Simulation summary

## potassium iron aluminum telluride KFe2Al3Te2 (P2/c, monoclinic)
r2SCAN results
formation energy from the elements: -0.36 eV per atom

## Ga7AlSb4As4 (P-42m, tetragonal)
r²SCAN+rVV10 results
formation energy from the elements: -0.31 eV per atom

## potassium iron phosphide KFe2P2 (I4/mmm, tetragonal), double counting: fixed, bands: r2scan, kelvin: 600
r²SCAN+DMFT at 600 K with a fixed double counting, paramagnetic, with an assumed rate for phonons results
remark: with mostly assumed scattering
DMFT resistivity at 600 K: 126 μΩ·cm

## MgAl2SiAs4 (I-4, tetragonal)
r2SCAN results
G: 38 GPa
elastic modulus (E): 98 GPa

## O1-cobalt(IV) oxide
r²SCAN+U+rVV10 results
remark: the magnetic order is undecided
net magnetic moment μ: 0.00 μ_B/atom

## magnesium cadmium zinc antimonide MgCd2ZnSb4 (P21, monoclinic), temperature: 600, carriers: electrons, doping: 19
r2SCAN results
electron mobility μ_e at 600 K along the second-highest-mobility axis (AMSET): 149 cm² V⁻¹ s⁻¹
relative contribution of polar optical phonons to electron scattering in the pure crystal at 600 K: 93 %
intrinsic electron–polar-phonon scattering rate at 600 K: 41.1 per ps
electron mobility at n = 10¹⁹ cm⁻³ and 600 K (AMSET): 129 cm² V⁻¹ s⁻¹
electron conductivity σ_n at 600 K (10¹⁹ electrons/cm³, AMSET): 207 S/cm
peak n-type thermoelectric power factor S²σ at 600 K along the most favorable axis, from AMSET: 68.0 μW/(cm K²)

## Ga2Te5 (I4/m), (100) surface
r²SCAN+rVV10 results
γ_surf: 0.33 J/m²

## Ga2IrNb3O12 (P21/c), (001) surface
r2SCAN results
γ_surf: 0.94 J/m²

## orthorhombic cadmium tin nitride
r²SCAN+rVV10 results
formation energy from the elements: 0.05 eV per atom

## copper technetium oxide CuTcO4 (Cmcm, orthorhombic), temperature: 300
Boltzmann equation in PET-MAD, on a structure that the potential relaxed and DFT didn't results
Tr(κ_L)/3 at 300 K (BTE, ML interatomic potential): 1.77 W m-1 K-1
maximum directional lattice thermal conductivity κ_lat at T = 300 K (BTE with MLIP force constants): 2.00 W m-1 K-1
smallest principal value of the MLIP-based BTE lattice thermal conductivity tensor at 300 K: 1.34 W m-1 K-1
max-to-min anisotropy ratio of the phonon thermal conductivity at 300 K from BTE calculations with a machine-learned force field: 1.49
isotropic average of κ_l at 300 K in the absence of isotopic disorder (MLFF-based Boltzmann transport calculation): 1.78 W m-1 K-1
mean frequency-normalised phonon linewidth at 300 K from MLIP-based Boltzmann transport: 5.47 %

## spinel nickel orthogermanate
r²SCAN+U+rVV10 results
cell volume per atom: 9.9 Å3/atom

## radium magnesium phosphide RaMg2P2 (P-3m1, trigonal), temperature: 300
Boltzmann equation in PET-MAD, on a structure that the potential relaxed and DFT didn't results
proportion of lattice thermal conductivity due to interband phonon tunnelling at 300 K (Boltzmann transport, machine-learned interatomic potential): 1.82 %
four-phonon scattering rate normalized to the total rate for heat-carrying phonons at 300 K (BTE with MLP force constants): 12.1 %
Λ at κ_cum/κ_L = 0.5 (MLP-based phonon BTE, 300 K): 12.0 nm
a-axis lattice thermal conductivity at 300 K (BTE, machine-learned potential): 5.07 W m-1 K-1
lattice thermal conductivity along the b axis at 300 K from the Boltzmann transport equation with a machine-learning potential: 5.07 W m-1 K-1
lattice thermal conductivity along the c axis at 300 K (BTE, MLIP): 2.47 W m-1 K-1

## Li3Pd2Be13 intermetallic (P-6m2, hexagonal)
r²SCAN, Reuss's bound at 300 K results
B_R (300 K, r2SCAN): 98.4 GPa

## barium tin oxide BaSnO2 (Cc, monoclinic)
r2SCAN results
cell volume per atom: 19.7 Å3/atom

## Zr5Zn4 intermetallic (I4/mmm, tetragonal), (001)-oriented surface
r2SCAN results
γ_surf: 1.64 J/m²

## CdBe4Te5 (I-4)
r²SCAN+rVV10 results
formation energy from the elements: -0.45 eV per atom

## cesium aluminum silicide CsAlSi16 (Fd-3m, cubic), (211)-oriented surface
r2SCAN results
γ_surf: 1.13 J/m²

## potassium lanthanum copper oxide KLa2CuO4 (P-3m1, trigonal)
r²SCAN+U results
formation energy from the elements: -2.75 eV per atom

## Cu2AuPSe4 (I-42m)
r2SCAN results
formation energy from the elements: -0.12 eV per atom

## ZnSb2O4 (P42/mbc)
HSE06 results
theoretical E_g (direct): 3.66 eV

## lithium copper bismuth telluride LiCu3Bi8Te2 (P3m1, trigonal)
r²SCAN+rVV10 results
calculated density: 8.66 g/cc
ΔE vs. competing phases: 94 meV per atom
atomization energy per atom: 2.90 eV per atom
DOS(E_F): 0.093 per eV per atom

## hexagonal barium zirconium selenide, (21-30)-oriented surface
r²SCAN+rVV10 results
remark: perhaps lowered by a distortion
γ_surf: 0.41 J/m²

## MgIn4Se7 (P21), (30-2) surface
r2SCAN results
γ_surf: 0.41 J/m²

## Na5Ca4(AsO4)4F (I-4, tetragonal)
r²SCAN, at 300 K with vibrations results
r2SCAN volume at 300 K including vibrational effects: 13.38 Å3/atom